First-principles data

| Compound | System | Method | Smallest interatomic distance between non-bonded adsorbate Si and surface H atoms [Å] |
|---|---|---|---|
| trisilylamine adsorbed on α-cristobalite SiO2(101) with 4.9 Si-CH3 per nm² | adsorbed as the whole molecule, 0.61 per square nanometre | r2SCAN+rVV10 | 2.96 |